Formula, System, Theory, Remark, Result
bilayer α-In2Se3 with oppositely polarized layers (tetrahedral sides outward) in AbBcA BaCcB registry, "at +4% biaxial strain, sites lettered from the bottom, anions in capitals", r²SCAN+rVV10, not checked against measurements, interlayer spacing between the facing atomic planes 2.956 Å; electrostatic potential step (vacuum above minus below) 13.4 mV; interlayer shear mode of rigid layers 14.0 cm-1; interlayer breathing mode of rigid layers 22.2 cm-1; mean electrostatic potential at the upper layer's atoms minus the lower's 13.9 mV; electron transfer from the lower layer to the upper -0.94 ×10¹² cm⁻²
"2L BN (parallel, Ab/Bc)", "under a vertical pressure of 4 GPa, sites lettered from the bottom, anions in capitals", optB86b-vdW, not checked against measurements; sensitive to the choice of valence shells, interlayer spacing between the facing atomic planes 3.022 Å
bilayer 3R-WS2 with stacking sequence AbA-BcB from bottom to top, "sites lettered from the bottom, anions in capitals", r²SCAN+rVV10, -, interlayer spacing between the facing atomic planes 3.137 Å; electrostatic potential step (vacuum above minus below) -53.1 mV; interlayer shear mode of rigid layers 16.5 cm-1; interlayer breathing mode of rigid layers 28.8 cm-1
bilayer 3R-WSe2 with stacking sequence AbA-BcB from bottom to top, "at +4% biaxial strain, sites lettered from the bottom, anions in capitals", rev-vdW-DF2, not checked against measurements; sensitive to the choice of valence shells, interlayer spacing between the facing atomic planes 3.116 Å
antiparallel HfSe2 homobilayer with the stacking sequence AbC AcB, "at -4% biaxial strain, sites lettered from the bottom, anions in capitals", DFT-LDA, "not checked against measurements; rough, as the gap is nearly or fully closed", interlayer spacing between the facing atomic planes 2.946 Å; electrostatic potential step (vacuum above minus below) 29.5 mV; interlayer shear mode of rigid layers 11.9 cm-1; interlayer breathing mode of rigid layers 30.1 cm-1; mean electrostatic potential at the upper layer's atoms minus the lower's 4.0 mV
stack of two α-In2Se3-type Ga2S3 quintuple layers in the AcBbA BcCaB configuration with their tetrahedrally coordinated sides toward the van der Waals gap, "sites lettered from the bottom, anions in capitals", optB86b-vdW, not checked against measurements; sensitive to the choice of valence shells, interlayer spacing between the facing atomic planes 3.124 Å
bilayer 3R-MoS2 with stacking sequence AbA-BcB from bottom to top, "under a vertical pressure of 2 GPa, sites lettered from the bottom, anions in capitals", r²SCAN+rVV10, not checked against measurements, interlayer spacing between the facing atomic planes 2.903 Å; electrostatic potential step (vacuum above minus below) -82.6 mV; interlayer shear mode of rigid layers 27.8 cm-1; interlayer breathing mode of rigid layers 48.6 cm-1; splitting of the top two valence bands at K 90 meV; mean electrostatic potential at the upper layer's atoms minus the lower's -80.2 mV